We ran r2SCAN+rVV10 on a free-standing (-111) film of 2 cation layers cut from monoclinic (P21/c) Hf0.5Zr0.5O2 (Hf and Zr in alternate planes, in-plane lattice relaxed, with areas as cut, bare) (remark: not checked against measurements) and found that its surface energy σ (mean of both faces) is 1.30 J/m², its E_rel (reference: bulk monoclinic P21/c) is 894.8 meV per cation and its magnitude of the vacuum-level step across the film is 0.12 eV. When a free-standing (011) film of 8 cation layers cut from polar orthorhombic (Pca21) ZrO2 (polar axis c, with 1 × (Cl⁻ added on the positive face and H⁺ added on the negative face) per 38 Å² cell) is calculated with HSE06 on r2SCAN+rVV10 geometries (remark: not checked against measurements), the surface energy σ (mean of both faces, relative to the crystal and free HCl at 0 K) is 0.96 J/m², the E_form from bulk monoclinic P21/c and free molecular HCl at 0 K is 346.3 meV per cation and the energy of the uncleaved crystal above the bulk monoclinic phase (space group P21/c) is 62.7 meV per cation. We ran LDA on r2SCAN+rVV10 geometries on a freestanding HfO2 membrane with (100) faces and 6 cation layers, derived from the polar oIII polymorph (Pca2_1) (top and bottom surfaces each with 1 NH replacing oxygen per 25 Å² cell, polar direction c) (remark: not checked against measurements) and found that its surface energy σ (mean of both faces, relative to the crystal and free NH3 and H2O at 0 K) is 2.50 J/m², its energy with respect to the bulk monoclinic (P21/c) phase and isolated NH3 and H2O molecules at 0 K is 704.7 meV per cation, its energy of the uncleaved crystal above the bulk monoclinic phase (space group P21/c) is 48.6 meV per cation and its surface functionalization energy per O replaced by NH (from the bare film, reactant NH3, byproduct H2O, negative if downhill) is 0.922 eV.